Within r²SCAN, Cl migration by the interstitial mechanism in Mo2C (Pbcn) (remark: not checked against measurements; the lowest interstitial has a host atom off its site, which may take a high barrier to reach; in the undisturbed crystal it would dissolve less, bind to vacancies more strongly and perhaps move faster; the small cell strains the saddle, raising its energy; reaching this path from the most stable site may cost more) is found to have a migration energy for three-dimensional diffusion excluding zero-point energy of 2.33 eV and an Em (3D diffusion, with ZPE) of 2.33 eV.

Within HSE06 on r²SCAN geometries, an O atom (bonded to 3 In and 1 Ga; 2.78 Å from the defect) at an O vacancy holding two H (charge 0; as two H on metals; the missing O was bonded to 2 In, 1 Ga and 1 Zn; nearest metals In at 2.0 Å, In at 2.2 Å, Ga at 2.3 Å, Zn at 2.8 Å and Ga at 3.3 Å) in non-crystalline In–Ga–Zn oxide with [In]:[Ga]:[Zn] = 3:1:2 (remark: such values missed their lab check; a learned potential made the glass; includes a lasting rearrangement of the glass) is found to have a NQCC C_Q for ¹⁷O of -2.92 MHz.

Within r²SCAN+rVV10, CO on α-cristobalite SiO2 (101) with 4.9 OCH3 per square nanometre (molecular adsorption, coverage 0.61 nm⁻²) (remark: at best metastable, as a reacted form is lower in r2SCAN+rVV10) is found to have a net Bader charge of the adsorbate of 0.00 e and an E_vac(after adsorption) − E_vac(before adsorption) of 0.05 eV.

Within r²SCAN, an O atom (bonded to 1 In and 2 Ga; 2.57 Å from the defect) at interstitial H (charge -1; as H on metal; nearest metals Ga at 1.7 Å, Zn at 1.7 Å, Ga at 2.4 Å, In at 2.9 Å and In at 2.9 Å) in non-crystalline In–Ga–Zn oxide with [In]:[Ga]:[Zn] = 3:2:1 (remark: such values missed their lab check; a learned potential made the glass; usually not the lowest form at this charge) is found to have a NQCC C_Q for ¹⁷O of 4.12 MHz and a quadrupolar asymmetry parameter ηQ of 0.66.

The reaction H(surface) + HCl(g) → Cl(surface) + H2(g) on partially Cl-substituted Ge(110):H (one H per top Ge atom, 4.4 H nm⁻² exchanged for Cl) (in-plane supercell area: 1.36 nm2) was studied in HSE06//r²SCAN+rVV10 (remark: r2SCAN+rVV10 missed its lab check on metals), where its coverage-averaged reaction energy, 0 → this coverage equals -0.45 eV and its mean energy change of the reaction on going from 2.2 nm⁻² to this coverage equals -0.41 eV.

Within PBEsol, the Mo adatom on pseudomorphic 2 ML Zn/Cu(100) (remark: not checked against measurements; the search for paths was incomplete; a lower site may have been missed; the adatom is metastable, as it's lower once it enters or rearranges the surface; it may sink or react before it hops; the adatom is partly embedded, or the surface buckles under it; probably depends on the cell's size; functionals disagree on its spin; the added element's arrangement is assumed) is found to have a lowest hopping diffusion barrier of 0.566 eV, a hopping diffusion barrier along the second easiest direction of 0.566 eV and an activation energy for adatom exchange with a surface atom of 0.015 eV.

Within r²SCAN+rVV10, antipolar orthorhombic (Pbca) ZrO2 co-doped with 6.25 cat.% Y and 3.12 cat.% Mo (zero pressure, one Zr29Y2MoO64 SQS) (remark: not checked against measurements) is found to have an energy above the polar orthorhombic phase (Pca2_1) of -13.3 meV per formula unit.

Within RPBE on r²SCAN geometries, a recoiling Hf atom in HfO2 (monoclinic baddeleyite structure, axes a < b < c, β = 99°, bonded to 7 O, 192-atom cell at 0 K, kicked about 3° off the line of one of its bonds, towards that neighbour, 3° from pointing at a bonded neighbour, 112° from the c axis, on a line that passes 0.2 Å from the O atom 2.0 Å ahead, one trajectory after a recoil of 51.4 eV) (remark: not checked against measurements) is found to have a maximum potential energy along the trajectory relative to the perfect crystal of 32.88 eV.

V_Ga near the interface of SiO2 on polar GaN surfaces (3.3 Å deep in GaN from interface 1, the Ga-polar (0001) face of GaN in contact with SiO2, 4-fold N coordinated) was studied in HSE06 (remark: one site in one model), where its integrated spin density in charge state -2 equals 1 Bohr magnetons, its minimum N–N distance across the vacancy (q = -2) equals 3.40 Å and its largest atomic Hirshfeld spin population, on N, charge state -2 equals 0.76 Bohr magnetons.

Within PBEsol (partly with r²SCAN force constants) + T-matrix, O-site Cl in beta-Ga2O3 (+1 charged defect at the 3-coordinated O site linking two Ga-centered octahedra) (remark: not checked against measurements; the defect's scattering is probably a little low; a charged defect's resonance can depend on the cell's size) is found to have a lowest resonance frequency in phonon scattering from the phase shifts, including broad resonances of 2.9 THz.

solid Au(CNtBu)(CF3) (CF3 has SMILES F[C-](F)F) (molecular crystal, sp. gr. P21/c, Z_prim = 8, one ordered configuration of the disordered crystal) was studied in rev-vdW-DF2 (remark: this method missed its lab check on differences between like compounds; this functional's sublimation energies depend on the pseudopotentials), where its ΔH_sub(298 K) equals 102.5 kJ/mol.

Within ωB97M-V/C-PCM//B3LYP-D4, the aqueous Ti(OH)3-OTi(OH)3 + HF reaction (Ti–O cleavage, TiO2 cluster model) (3 additional explicit H₂O, etchant at 1 mol L⁻¹, path starting with binding of the new group at the metal center) (remark: this method missed its lab check; includes the metal's uptake of water; the metal may hold too few waters; forms with a further bridge, which can be much lower, were left out) is found to have a Gibbs free energy of the reactant complex relative to the separated reactants at 25 °C of -10.2 kJ/mol, a Gibbs energy of activation for TS1 measured from the separated reactants (Ti-F formation and H transfer, 25 °C) of -2.9 kJ/mol, a Gibbs free energy of the intermediate (bond intact, new non-water ligand on the metal) relative to the separated reactants at 25 °C of -54.4 kJ/mol, a Gibbs free energy change ΔG on going from the separated reactants to the second TS (Ti–O scission) at 25 °C of 0.2 kJ/mol and a relative free energy of the product complex (PC) at 25 °C, with the sum of the isolated reactants set to zero of -5.3 kJ/mol.

Within transition-state theory with Eckart tunneling on ωB97M-V//ωB97X-D3(BJ), the gas-phase ligand exchange RuOF4 + AlH(CH3)2 → RuH(O)F3 + Al(CH3)2F (remark: not checked against measurements; a far lower saddle may exist; overstated, as the saddle lies below the reactants) is found to have a base-10 logarithm of the high-pressure-limit probability of reaction per collision at 100 °C of -1.0, a base-10 logarithm of the high-pressure-limit probability of reaction per collision at 200 °C of -1.8, a base-10 logarithm of the high-pressure-limit probability of reaction per collision at 300 °C of -2.4 and a base-10 logarithm of the high-pressure-limit probability of reaction per collision at 400 °C of -2.8.

Within r²SCAN+rVV10, a free-standing ZrO2 slab (parent phase: polar orthorhombic Pca21, orientation: (101), cation layers: 8) (polar axis along c, 3 H2O adsorbed on each surface per 37 Å² cell) (remark: not checked against measurements; it may have no barrier to the lower form; only metastable) is found to have an interlayer relaxation between cation layers 7 and 8 relative to the bulk (numbered from the positive polar surface) of 3.1 %.

a silicon dangling bond back-bonded to three oxygen atoms near the interface of SiO2 with Si0.5Ge0.5(001) coherently strained to Si (3.6 Å into the amorphous SiO2 from interface 2, total charge 0, reaction: Si-Cl + H2O → Si-OH + HCl) was studied in HSE06 (remark: one path at one site in one model; not checked against measurements), where its reverse energy barrier equals 1.34 eV.

Within PBE0-D3(BJ)//ωB97X-D3(BJ), the gas-phase ligand exchange WOF4 + Al(CH3)2Cl → WOClF3 + Al(CH3)2F (remark: not checked against measurements) is found to have an enthalpy change of the reaction at 298 K of 2.3 kJ/mol.

the product complex of the gas-phase reaction Ru(cyclo[CHCHCHCHN])(EtCp) + Si(O)(OSiH3)3 → Ru(cyclo[C(CHCH3)CHCHCHCH])(cyclo[CHCHCHCHN]) + Si(OH)(OSiH3)3 (doublet; second reactant: a molecular model of a non-bridging oxygen, which is an Si-O radical; surface modeled: silica) was studied in ωB97X-D3(BJ), where its length of the C–H bond that is cleaved in the reaction equals 4.56 Å, its MBO(C–H) for the bond broken during the reaction equals 0.00, its O-H internuclear distance for the bond formed in going from reactants to products equals 1.00 Å and its Mayer bond index of the O-H bond that the reaction creates equals 0.90.

Within r²SCAN, BeTe (F-43m) (in tension along [110], other stresses relaxed) is found to have a transverse strain ε_[001] under an applied tensile strain of 30% of -12.5 % and a transverse strain ε_[001] under an applied tensile strain of 32.5% of -13.5 %.

a short-circuited capacitor of tetragonal P4mm BaTiO3 (001) between a SrO-terminated SrRuO3(001) bottom electrode and an Ir(001) top electrode (thickness 17 cation planes, TiO2 ending, SrRuO3 (cubic perovskite) and Ir (fcc) strained to fit the film, abrupt monodomain, downward polarization reached by spontaneous reversal of an initially upward one) was studied in r²SCAN+rVV10 (remark: not checked against measurements; sensitive to spin; a band edge is near the Fermi level in r2SCAN+rVV10, so carriers may spill into the film), where its dielectric displacement at the film centre equals 30.9 μC/cm².

gaseous CoO (name: cobalt monoxide) was studied in G0W0@ωB97X-D3(BJ)//ωB97X-D3(BJ) (remark: not checked against measurements), where its IE of occupied level 7, numbered from the top with degenerate levels merged equals 12.4 eV, its IE of occupied level 8, numbered from the top with degenerate levels merged equals 13.3 eV, its IE of occupied level 9, numbered from the top with degenerate levels merged equals 13.6 eV, its IE of occupied level 10, numbered from the top with degenerate levels merged equals 13.7 eV, its IE of occupied level 11, numbered from the top with degenerate levels merged equals 26.0 eV and its IE of occupied level 12, numbered from the top with degenerate levels merged equals 27.7 eV.

(V_N + H) near the interface of polar-oriented Al0.25Ga0.75N with overlying Si3N4 (1.4 Å inside the a-Si3N4 layer, measured from interface 2 with the N-face (000-1) of Al0.25Ga0.75N) was studied in r²SCAN (remark: one site in one model; the passivant doesn't stay bonded at the defect; binding against interstitial H probably comes from the glass's unlike sites, not an attraction; its depth differs with its charge; not checked against measurements), where its EB for H relative to H_i 5.7 Å into a-Si3N4 (EF at Al0.25Ga0.75N midgap, EB > 0 bound) equals 1.25 eV.

Pt on Si's site next to interstitial H in diamond cubic Si (Fd-3m) (in its lowest form at each charge) was studied in r²SCAN, where its charge-state +1 relaxation volume, Fermi level pinned to the valence band edge equals 1.3 Å³, its ΔV_rel (q = +1, EF = EC) equals -1.5 Å³, its min. slope of formation energy vs. (001) biaxial tensile strain across orientational variants of the defect, q = +1, EF = VBM equals -82 meV/%, its max. slope of formation energy vs. (001) biaxial tensile strain across orientational variants of the defect, q = +1, EF = VBM equals 26 meV/%, its strain derivative of the defect formation energy for uniaxial stress along [110] (tensile strain positive), charge state +1, EF at the VBM, minimum over defect orientations equals -105 meV/% and its maximum strain derivative of the defect formation energy over orientations, uniaxial tension along [110], charge state +1, Fermi level at the VBM equals 28 meV/%.

Within ωB97X-D3(BJ), the gas-phase addition W((CH3)3CN)2(N(CH3)2)2 + SiH2Cl2 → W(SiH2ClNC(CH3)3)((CH3)3CN)(N(CH3)2)2Cl is found to have an entropy of activation at 298 K and 1 bar (singlet pathway, from separated reactants) of -224.4 J/(mol K) and a ΔE_ZPE (singlet TS minus separated reactants) of 11.8 kJ/mol.

A Si dangling bond (backed by three Si, a centre of the Pb family) near the interface of Si(001) surface covered with SiO2 (0.9 Å into the Si from interface 1, total charge 0, reaction: Si-H + H2O → Si-OH + H2) was studied in RPBE (remark: one path at one site in one model; the reactants have a lower arrangement; not checked against measurements), where its E_rel of the initial state (ref. charge-neutral passivated site alone and free H2O) equals 0.85 eV.